Crystal & Theory & d_min(Ga-Ga) [Å] & Shortest Ga-O distance [Å] & d_min(O-O) [Å] \\
\hline
(-401) interface between twin-related β-Ga2O3 domains & r2SCAN & 2.95 & 1.80 & 2.55 \\